Simulation summary

* melt-quenched amorphous InGaZnO4 (quench rate 270 K/ps), In atom (neighbours O at 2.09, 2.10, 2.14, 2.23, 2.26 and 2.51 Å; nearest metal Ga at 2.99 Å; 2.77 Å from the defect) at interstitial H (charge +1; as a hydroxyl; nearest metals Ga at 2.3 Å, Zn at 2.5 Å, Zn at 2.7 Å, In at 2.8 Å and In at 3.5 Å): LAK on r2SCAN geometries (remark: such values missed their lab check, which had only other elements; a learned potential made the glass; includes a lasting rearrangement of the glass) ¹¹⁵In NMR quadrupolar coupling parameter C_Q 283 MHz, η (EFG) 0.25